{"compound": "diamond (C)", "system": "Sn_C–Be_C, charge +1, spin 1/2, about Cs symmetry, nucleus: C with 3 C at 1.50 to 1.52 Å and 1 Sn at 2.00 Å, with the most spin, mean of 2 alike", "method": "DD-PBE0 on HSE06 geometries", "isotropic ¹³C hyperfine coupling a [MHz]": 27.1, "axial ¹³C hyperfine coupling b (A∥ = a + 2b) [MHz]": 21.9, "net spin on the atom (in its Voronoi cell) [electrons]": 0.178}
{"compound": "the transition state in the aqueous cleavage of the Si-H bond of SiH2(CH3)-H (a cluster model of hydrogen-rich SiC or SiCO) by water", "system": "3 further explicit waters, in pure water, direct path with no adduct; at this point: Si-O forms, Si-H breaks and 4 H transfers", "method": "B3LYP-D4/C-PCM", "Si-H distance (bond to the leaving group) [Å]": 1.673, "magnitude of the imaginary frequency [cm-1]": 658, "Si-O distance (forming bond) [Å]": 1.840, "angle between the forming bond and the bond to the leaving group [degrees]": 170}